Task: estimate the PBEsol result for GaAlP2 [P-4m2].
Answer: atomic volume 20.3 A^3/atom

Task: estimate the Stillinger-Weber (force field) result for ordered ZnS0.5Te0.5 [P63mc] (P3m1 ordering, 50% unlike pairs).
Answer: atomic volume 24.3 A^3/atom

Q: What does PBE+D3(BJ) give for HfTiSn3S5Se5 [P3m1] ((0001) in-plane biaxial strain of -0.75%)?
A: The atomic volume is 22.8 A^3/atom.

Task: estimate the PET-MAD-S 1.6+D3(BJ) (machine-learned potential) result for spinel MgGa2O4 [Fd-3m] (+1.5% biaxial strain in the (001) plane).
Answer: atomic volume 10.4 A^3/atom